Simulation summary

Ca3AgAu2PSb2 in Amm2 by r²SCAN (remark: doubtful: the cell and its end members may not have kept one structure) -> mixing energy relative to Ca3Ag3PSb2 and Ca3Au3PSb2 in the P-62m structure -1.793 meV/atom